The neutral Al vacancy in AlGaMg6 [#123] (64 atoms per supercell) was studied in r2SCAN meta-GGA, where its mean radial displacement of the defect's first coordination shell (positive outward) equals 0.051 angstrom and its max. displacement of host atoms equals 0.067 angstrom.
Within r2SCAN meta-GGA, the neutral O vacancy (site 3 of 3) in Fe2P2O7 [#12] (33 atoms per supercell) is found to have a mean radial displacement of the defect's first coordination shell (positive outward) of -0.448 angstrom and a max. displacement of host atoms of 0.456 angstrom.
A neutral Rb vacancy in CsRbK2Cl4 [P2/m] (32-atom cell) was studied in r2SCAN meta-GGA, where its mean radial displacement of the defect's first coordination shell (positive outward) equals 0.231 angstrom and its max. displacement of host atoms equals 0.258 angstrom.
Within r2SCAN meta-GGA, neutral Mg on the Cu site (site 2 of 2) in AlCu6Mg [#187] (24 atoms per supercell) is found to have a mean radial displacement of the defect's first coordination shell (positive outward) of 0.051 angstrom and a max. displacement of host atoms of 0.114 angstrom.
The neutral Na vacancy in Ag3Na2KP2 [#166] (32 atoms per supercell) was studied in r2SCAN meta-GGA, where its mean radial displacement of the defect's first coordination shell (positive outward) equals -0.053 angstrom and its max. displacement of host atoms equals 0.331 angstrom.
Within r2SCAN meta-GGA, the neutral Pt vacancy in Ga3PtNb2 [#194] (36 atoms per supercell) is found to have a mean radial displacement of the defect's first coordination shell (positive outward) of -0.218 angstrom and a max. displacement of host atoms of 0.239 angstrom.
Neutral Co on the As site (site 1 of 3) in Ni3CoCa2As4 [#115] (30 atoms per supercell) was studied in DFT (PBEsol), where its mean radial displacement of the defect's first coordination shell (positive outward) equals 0.002 angstrom and its max. displacement of host atoms equals 0.163 angstrom.
A neutral Ge vacancy (site 4 of 5) in Ge9C [Cm] (30-atom cell) was studied in r2SCAN meta-GGA, where its mean radial displacement of the defect's first coordination shell (positive outward) equals -0.370 angstrom and its max. displacement of host atoms equals 0.451 angstrom.
The neutral O vacancy (site 1 of 2) in YGe2TaO8 [#119] (36 atoms per supercell) was studied in r2SCAN meta-GGA (remark: doubtful: the result may have an error that comes from the set-up or the analysis), where its mean radial displacement of the defect's first coordination shell (positive outward) equals -0.307 angstrom.
A neutral V-on-Nb antisite in Nb2V5Mo5 [C2/m] (36-atom cell) was studied in r2SCAN meta-GGA, where its mean radial displacement of the defect's first coordination shell (positive outward) equals -0.034 angstrom and its max. displacement of host atoms equals 0.046 angstrom.
The neutral Ge vacancy (4-fold site) in Zn4AgCa2Ge3 [#115] (30 atoms per supercell) was studied in DFT (PBEsol) (remark: doubtful: the cell's symmetry or starting geometry may have kept it from a lower structure), where its mean radial displacement of the defect's first coordination shell (positive outward) equals -0.733 angstrom and its max. displacement of host atoms equals 0.753 angstrom.
Within r2SCAN meta-GGA, a neutral Rh vacancy in FeRhNi2 [I4/mmm] (36-atom cell) is found to have a mean radial displacement of the defect's first coordination shell (positive outward) of -0.039 angstrom and a max. displacement of host atoms of 0.113 angstrom.
The neutral Se vacancy (site 2 of 4) in MoW2TaSe8 [#187] (36 atoms per supercell) was studied in r²SCAN+rVV10, where its mean radial displacement of the defect's first coordination shell (positive outward) equals -0.070 angstrom and its max. displacement of host atoms equals 0.076 angstrom.
A neutral Hf vacancy in HfTa2Si2 [P4/mbm] (30-atom cell) was studied in r2SCAN meta-GGA, where its mean radial displacement of the defect's first coordination shell (positive outward) equals -0.122 angstrom and its max. displacement of host atoms equals 0.127 angstrom.
Within r2SCAN meta-GGA, the neutral Co vacancy in CoRhV6 [#200] (32 atoms per supercell) is found to have a mean radial displacement of the defect's first coordination shell (positive outward) of 0.032 angstrom and a max. displacement of host atoms of 0.035 angstrom.
Within DFT (PBEsol), the neutral Nd vacancy in Pd3NdS4 [#223] (32 atoms per supercell) is found to have a mean radial displacement of the defect's first coordination shell (positive outward) of 0.045 angstrom and a max. displacement of host atoms of 0.045 angstrom.
The neutral Ti vacancy in Al2Ru4TaTi [#123] (32 atoms per supercell) was studied in r2SCAN meta-GGA, where its mean radial displacement of the defect's first coordination shell (positive outward) equals -0.035 angstrom and its max. displacement of host atoms equals 0.036 angstrom.
Within r2SCAN meta-GGA, a neutral Sr vacancy in SrScCuTe3 [P21/m] (24-atom cell) is found to have a mean radial displacement of the defect's first coordination shell (positive outward) of -0.009 angstrom and a max. displacement of host atoms of 0.102 angstrom.
A neutral In-on-Al antisite (next to 4 As) in In4Al4P3As5 [Cm] (32-atom cell) was studied in HSE06 hybrid DFT, where its mean radial displacement of the defect's first coordination shell (positive outward) equals 0.139 angstrom and its max. displacement of host atoms equals 0.155 angstrom.
Within r2SCAN meta-GGA, neutral Sb on the Pd site (12-fold site) in SnPd6Sb2 [#189] (27 atoms per supercell) is found to have a mean radial displacement of the defect's first coordination shell (positive outward) of 0.081 angstrom and a max. displacement of host atoms of 0.346 angstrom.
Within r2SCAN meta-GGA, neutral Ti on the Zr site (site 2 of 2) in Ti2Zr2HfN5 [#107] (50 atoms per supercell) is found to have a mean radial displacement of the defect's first coordination shell (positive outward) of -0.058 angstrom and a max. displacement of host atoms of 0.069 angstrom.
Within r2SCAN meta-GGA, a neutral V vacancy (site 2 of 3) in V3SnO8 [P2] (24-atom cell) is found to have a mean radial displacement of the defect's first coordination shell (positive outward) of 0.205 angstrom and a max. displacement of host atoms of 0.322 angstrom.
The neutral Na vacancy in ilmenite-type MnNaCl3 (30 atoms per supercell) was studied in DFT (PBEsol), where its mean radial displacement of the defect's first coordination shell (positive outward) equals 0.077 angstrom and its max. displacement of host atoms equals 0.105 angstrom.
The neutral S vacancy (site 2 of 3) in SnHf2S3Se3 [#156] (63 atoms per supercell) was studied in r²SCAN+D3(BJ), where its mean radial displacement of the defect's first coordination shell (positive outward) equals 0.079 angstrom and its max. displacement of host atoms equals 0.572 angstrom.
The neutral C vacancy in CrTiC [#160] (36 atoms per supercell) was studied in r2SCAN meta-GGA, where its mean radial displacement of the defect's first coordination shell (positive outward) equals -0.094 angstrom and its max. displacement of host atoms equals 0.209 angstrom.
The neutral As vacancy (next to 6 Hf) in VHf3C2As2 [#156] (32 atoms per supercell) was studied in r2SCAN meta-GGA, where its mean radial displacement of the defect's first coordination shell (positive outward) equals -0.006 angstrom and its max. displacement of host atoms equals 0.056 angstrom.
Within DFT (PBEsol), the neutral O vacancy (site 1 of 4) in Sn2La5O12 [#12] (38 atoms per supercell) is found to have a mean radial displacement of the defect's first coordination shell (positive outward) of 0.220 angstrom and a max. displacement of host atoms of 0.232 angstrom.
Within r²SCAN+D3(BJ), a neutral Se vacancy (site 3 of 5) in Ga8Te3Se5 [Cm] (32-atom cell) is found to have a mean radial displacement of the defect's first coordination shell (positive outward) of -0.122 angstrom and a max. displacement of host atoms of 0.602 angstrom.
A neutral As-on-B antisite (site 2 of 4) in InAl3B4As8 [Cm] (48-atom cell) was studied in r2SCAN meta-GGA, where its mean radial displacement of the defect's first coordination shell (positive outward) equals 0.331 angstrom and its max. displacement of host atoms equals 0.386 angstrom.
The neutral As vacancy (site 3 of 3) in Ga7As6Sb [#44] (28 atoms per supercell) was studied in r2SCAN meta-GGA, where its mean radial displacement of the defect's first coordination shell (positive outward) equals -0.241 angstrom and its max. displacement of host atoms equals 1.009 angstrom.
Neutral In on the Sc site in In3Sc2 [#83] (30 atoms per supercell) was studied in r2SCAN meta-GGA, where its mean radial displacement of the defect's first coordination shell (positive outward) equals 0.008 angstrom and its max. displacement of host atoms equals 0.129 angstrom.
A neutral Mg vacancy (site 1 of 3) in Mg3Cd2Zn3O8 [P3m1] (48-atom cell) was studied in r2SCAN meta-GGA, where its mean radial displacement of the defect's first coordination shell (positive outward) equals 0.334 angstrom and its max. displacement of host atoms equals 0.355 angstrom.